| formula | space group | system | functional | result |
|---|---|---|---|---|
| AlCu2InO4 | P-6m2 | uniaxially strained by +2% along [0001] | PET-OMat-S (machine-learned potential) | E_strain 5.184 meV/atom; axial stress under uniaxial loading (tensile positive) 6.774 GPa |
| MoN2Ti | P63/mmc | +2% isotropic strain within the (0001) plane | DFT-PBEsol | cell volume per atom 10 Å³/atom |